ZrTaWMoAl₁₂ (Pmm2, no. 25) was studied in EAM (force field), where its bulk modulus equals 91 GPa.
Within DFT-PBEsol, GaVC2 (P3m1) is found to have a bulk modulus of 136 GPa.
Experiment gives Si (Fd-3m) a bulk modulus of 98 GPa (isothermal). Within MACE-MPA-0 (machine-learned potential), diamond cubic Si (Fd-3m) is found to have a bulk modulus of 86 GPa.
Within SevenNet-l3i5 (machine-learned potential), YAl₃F₁₂ (Im3̄m, no. 229) is found to have a bulk modulus of 104 GPa.
Within PET-MAD-S 1.6 (machine-learned potential), CsNaF₃ (Pm3̄m, no. 221) is found to have a bulk modulus of 28 GPa.
ordered Cd₀.₅Mg₀.₁₂₅Zn₀.₃₇₅Te (I4̄m2, no. 119) was studied in PET-OMAD-S+D3(BJ) (machine-learned potential), where its bulk modulus equals 47 GPa.
Within PET-OMat-S+D3(BJ) (machine-learned potential), ordered In₀.₅Ga₀.₅S (R3m, no. 160) is found to have a bulk modulus of 31 GPa.
Within PET-MAD-S 1.6+D3(BJ) (machine-learned potential), Ca3MgCl8 (C2/m) is found to have a bulk modulus of 20 GPa.
Cu₂OSe (P4̄m2, no. 115) was studied in MACE-MPA-0 (machine-learned potential), where its bulk modulus equals 76 GPa.
In3PAsSb (P3m1) was studied in DFT-PBEsol, where its bulk modulus equals 53 GPa.
Within PET-MAD-S 1.6 (machine-learned potential), MoAsP (Cm, no. 8) is found to have a bulk modulus of 136 GPa.
Within SevenNet-0 (machine-learned potential), Rh₃Co₂Al₅ (C2/m, no. 12) is found to have a bulk modulus of 178 GPa.
ordered CuHg₀.₅Zn₀.₅ (Pmmm, no. 47) was studied in PET-MAD-S 1.6 (machine-learned potential), where its bulk modulus equals 105 GPa.
Within optB88-vdW, ordered Hf₀.₅Zr₀.₅Cl₄ (P2, no. 3) is found to have a bulk modulus of 17 GPa.
ordered SnAs₀.₅P₀.₅ (P4/mmm, no. 123) was studied in DFT-r2SCAN, where its bulk modulus equals 77 GPa.
Within DFT-PBEsol, LaMnAs (P4/nmm) is found to have a bulk modulus of 55 GPa.